glassy Si18.6Al13.8Mg4.8O62.8 was studied in r2SCAN with HSE06's shift (remark: a learned potential made the glass), where its computed optical band gap (Tauc) equals 6.08 eV and its refractive index at 633 nm equals 1.561. amorphous Al39Hf32Zr20La9 oxide was studied in r2SCAN with HSE06's shift (remark: a learned potential made the glass), where its computed optical band gap (Tauc) equals 5.54 eV and its refractive index at 633 nm equals 1.974. Within r2SCAN with HSE06's shift, glassy Hf12.8Si9.3Al6.9Zr5.5O65.5 (remark: a learned potential made the glass) is found to have a computed optical band gap (Tauc) of 5.51 eV and a refractive index at 633 nm of 1.879. Within r2SCAN with HSE06's shift, amorphous Al39Si31Hf21Zr9 oxynitride with 44% N (remark: a learned potential made the glass) is found to have a computed optical band gap (Tauc) of 3.97 eV and a refractive index at 633 nm of 2.028. Within r2SCAN with HSE06's shift, glassy GaAsSbSe (atomic ratio Ga:As:Sb:Se = 16:33:21:30) (remark: a learned potential made the glass; this method failed a lab check: Tauc gap, between like materials) is found to have a computed optical band gap (Tauc) of 0.680 eV. glassy GeTeSe (atomic ratio Ge:Te:Se = 39:40:21) was studied in r2SCAN with HSE06's shift (remark: a learned potential made the glass; this method failed a lab check: Tauc gap, between like materials), where its computed optical band gap (Tauc) equals 0.482 eV. amorphous Hf70Al24Zr6 oxide was studied in r2SCAN with HSE06's shift (remark: a learned potential made the glass), where its computed optical band gap (Tauc) equals 5.52 eV and its refractive index at 633 nm equals 2.031. glassy Zr21.5Hf16.9O30.8N30.8 was studied in r2SCAN with HSE06's shift (remark: a learned potential made the glass), where its computed optical band gap (Tauc) equals 2.96 eV and its refractive index at 633 nm equals 2.553. Within r2SCAN with HSE06's shift, glassy Ta23.3Si3.8Hf2.4O70.5 (remark: a learned potential made the glass) is found to have a computed optical band gap (Tauc) of 4.78 eV and a refractive index at 633 nm of 1.976. Within r2SCAN with HSE06's shift, amorphous Si50Y32B18 oxide (remark: a learned potential made the glass) is found to have a computed optical band gap (Tauc) of 6.58 eV and a refractive index at 633 nm of 1.665. amorphous Hf65Y35 oxynitride with 42% N was studied in r2SCAN with HSE06's shift (remark: a learned potential made the glass), where its computed optical band gap (Tauc) equals 3.32 eV and its refractive index at 633 nm equals 2.361. amorphous Ge50As17Se24Te9 was studied in r2SCAN with HSE06's shift (remark: a learned potential made the glass; this method failed a lab check: Tauc gap, between like materials), where its computed optical band gap (Tauc) equals 0.544 eV. Within r2SCAN with HSE06's shift, glassy Si18.2Al15.7Ca8.5O36.3N21.3 (remark: a learned potential made the glass) is found to have a computed optical band gap (Tauc) of 5.06 eV and a refractive index at 633 nm of 1.789. Within r2SCAN with HSE06's shift, amorphous Ga19Ge14Te67 (remark: a learned potential made the glass; this method failed a lab check: Tauc gap, between like materials) is found to have a computed optical band gap (Tauc) of 0.667 eV. glassy Hf29Si5.7Zr3O36.1N26.2 was studied in r2SCAN with HSE06's shift (remark: a learned potential made the glass), where its computed optical band gap (Tauc) equals 3.43 eV and its refractive index at 633 nm equals 2.340. amorphous Si62Al28Mg10 oxide was studied in r2SCAN with HSE06's shift (remark: a learned potential made the glass), where its computed optical band gap (Tauc) equals 6.38 eV and its refractive index at 633 nm equals 1.549. glassy Ga13.1Sn10.7Si7.8Ge3.9O64.5 was studied in r2SCAN with HSE06's shift (remark: a learned potential made the glass), where its computed optical band gap (Tauc) equals 3.39 eV and its refractive index at 633 nm equals 1.801. glassy Ti16.9Hf10.7Sr4.5Ta2.4O65.6 was studied in r2SCAN with HSE06's shift (remark: a learned potential made the glass), where its computed optical band gap (Tauc) equals 4.26 eV and its refractive index at 633 nm equals 2.162. glassy Si27.9Al8.8O51.9N11.4 was studied in r2SCAN with HSE06's shift (remark: a learned potential made the glass), where its computed optical band gap (Tauc) equals 5.74 eV and its refractive index at 633 nm equals 1.611. glassy Hf15.1Ti12.7La6.5O65.6 was studied in r2SCAN with HSE06's shift (remark: a learned potential made the glass), where its computed optical band gap (Tauc) equals 4.42 eV and its refractive index at 633 nm equals 2.140. amorphous Al45Y24Si19Hf12 oxynitride with 19% N was studied in r2SCAN with HSE06's shift (remark: a learned potential made the glass), where its computed optical band gap (Tauc) equals 4.89 eV and its refractive index at 633 nm equals 1.879. glassy Hf31Nb2O67 was studied in r2SCAN with HSE06's shift (remark: a learned potential made the glass), where its computed optical band gap (Tauc) equals 4.77 eV and its refractive index at 633 nm equals 2.115. glassy Al25Hf7.4Nb4.4O63.2 was studied in r2SCAN with HSE06's shift (remark: a learned potential made the glass), where its computed optical band gap (Tauc) equals 4.53 eV and its refractive index at 633 nm equals 1.883. Within r2SCAN with HSE06's shift, glassy Si25.9P4Al3.3O66.8 (remark: a learned potential made the glass) is found to have a computed optical band gap (Tauc) of 7.48 eV and a refractive index at 633 nm of 1.470.